First-principles data

gas-phase reaction Zr(nBu)Cl3 → ZrHCl3 + C4H8, C4H8: 1-butene
functional: ωB97M-V//PBE0-D3(BJ)
remark: not checked against measurements
ΔH(298 K) of reaction: 133.9 kJ mol⁻¹
Gibbs free energy change of the reaction at 298 K and 1 bar: 85 kJ mol⁻¹
Gibbs free energy change of the reaction at 500 K and 1 bar: 49 kJ mol⁻¹
Gibbs free energy change of the reaction at 700 K and 1 bar: 14 kJ mol⁻¹

reaction Rh(acac)(CO)2* → Rh(CH3C(O)CHC(CH2)O)(CO)2* + H* on Rh(111) precovered with 6.4 CH3 per nm², 1.57 nm² cell, acac: acetylacetonate
functional: r²SCAN+rVV10//rev-vdW-DF2
remark: the same calculation in rev-vdW-DF2 missed its lab check on clean surfaces' barriers; the barrier may be too high, as the path starts above the reactants' lowest state; the slab's lower magnetic state isn't used
E$_{a}$ from the adsorbed reactant: 1.10 eV
transition-state energy referenced to the vapor-phase reactant: -1.80 eV
E$_{TS}$(covered) − E$_{TS}$(clean), both relative to the gas phase: 1.82 eV

one Al atom on a free-standing trigonal-prismatic (1H) MoS$_{2}$ monolayer missing one S atom from its upper face, landing site for approach from below
functional: r²SCAN+rVV10
remark: this method missed its lab check
height above the mid-plane of the sheet: -3.28 Å

a-InGaZnO$_{4}$, O atom (bonded to 1 In and 2 Ga; 2.83 Å from the defect) at an O vacancy (charge 0; the missing O was bonded to 3 In and 1 Ga; nearest metals In at 1.5 Å, In at 2.1 Å, Ga at 2.5 Å, In at 2.8 Å and Ga at 3.5 Å)
functional: r²SCAN
remark: such values missed their lab check; a learned potential made the glass
C_Q(¹⁷O): 5.18 MHz
electric field gradient asymmetry parameter: 0.31